First-principles data

| Crystal | Symmetry | Case | Theory | Remark | Result | measured |
|---|---|---|---|---|---|---|
| SeO<sub>2</sub> | C2/c, no. 15 | - | rVV10 | - | lowest optical phonon frequency at Γ (imaginary shown as negative) 86.87 cm-1 | - |
| Zn2Sc2Zr | I4/mmm | - | GGA-PBEsol | - | lowest optical phonon frequency at Γ (imaginary shown as negative) 99.24 cm-1; basal-plane ρ<sub>e</sub>-ph at 300 K 40.85 μΩ-cm; 300 K lattice-scattering resistivity along c 65.05 μΩ-cm; electron mean free path at 300 K 3.781 nm | - |
| LiBiH<sub>6</sub> (lithium bismuth hydride) | P312, no. 149 | - | GGA-PBEsol | - | lowest optical phonon frequency at Γ (imaginary shown as negative) 113.3 cm-1 | - |
| HfCo<sub>2</sub>Si<sub>2</sub> (hafnium cobalt silicide) | I4/mmm, no. 139 | - | revTPSS | - | density of states within about 0.2 eV of the Fermi energy 0.474 states/eV per atom | - |
| Ag<sub>2</sub>TeS | Cmc2<sub>1</sub>, no. 36 | - | GGA-PBEsol | - | Debye characteristic temperature from elastic data 159.3 K | - |
| MgCdSn<sub>2</sub>Sb<sub>4</sub> (magnesium cadmium tin antimonide) | I-4, no. 82 | - | SevenNet-l3i5 (machine-learned potential) | - | bulk modulus B 38 GPa | - |
| Al<sub>2</sub>Hf<sub>4</sub>Si<sub>3</sub>Ge | Cm, no. 8 | - | GGA-PBEsol | - | heat of formation -0.7 eV atom⁻¹ | - |
| KGaSe2 | C2/c | - | r²SCAN | - | atomic volume 30 A^3/atom | - |
| intermetallic SrLaAg<sub>2</sub>Pb<sub>2</sub> | P-3m1, no. 164 | - | r2SCAN+SOC | - | density of states within about 0.2 eV of the Fermi energy 0.489 states/eV per atom | - |
| CaO (calcium oxide) | P6<sub>3</sub>/mmc, no. 194 | -0.75% biaxial strain in the (0001) plane | GGA-PBEsol | - | lowest optical phonon frequency at Γ (imaginary shown as negative) 185.7 cm-1; ε<sub>∞</sub> (isotropic average) 3.940; polarization-averaged long-wavelength refractive index 1.985; birefringence (n<sub>e</sub> − n<sub>o</sub>) 0.057 | unstrained CaO (NaCl type, Fm-3m): refractive index = 1.84 (average over various wavelengths); unstrained CaO (rock salt, Fm-3m): electronic permittivity = 3.4 |
| intermetallic VFe<sub>2</sub>Ni | R-3m, no. 166 | - | GGA-PBEsol | - | magnetic moment per atom 0.9 μB per atom | - |
| La2Fe2Al2C | C2/m | - | r2SCAN+rVV10 | - | density of states within about 0.4 eV of the Fermi energy 0.704 states/eV per atom | - |
| CsCdYF6 | P312 | - | GGA-PBEsol | - | second-order elastic constant C<sub>44</sub> 9.01 GPa; ν (Hill average) 0.337; polycrystalline P-wave velocity 3.058 km/s; polycrystalline transverse sound velocity 1.517 km/s; Debye characteristic temperature from elastic data 182.1 K | - |
| CuO (copper oxide) | P4<sub>2</sub>/mmc, no. 131 | - | GGA-PBEsol | - | theoretical density 6.191 g/cm^3; mean nearest-neighbor separation 1.927 angstrom; lattice parameter a 2.895 angstrom; lattice constant c 5.090 angstrom; mean bond length between the Cu site and its 4 nearest neighbours 1.927 angstrom | CuO (tenorite, C2/c): density = 6.5 g/cm³ |
| intermetallic Ir<sub>2</sub>MnGa | P4/mmm, no. 123 | on the lattice of Ir2ZnGa | r²SCAN | - | density of states within about 0.2 eV of the Fermi energy 0.522 states/eV per atom; avg. Fermi velocity v<sub>F</sub> 3.773 10⁵ m/s; spin polarization near the Fermi level 78.46 %; maximum local spin moment 3.862 μB | - |
| SiF<sub>4</sub> | I-43m, no. 217 | at 4 GPa | PET-OMat-S+D3(BJ) (machine-learned potential) | without LO-TO splitting | highest optical phonon frequency at Γ 946 cm-1 | - |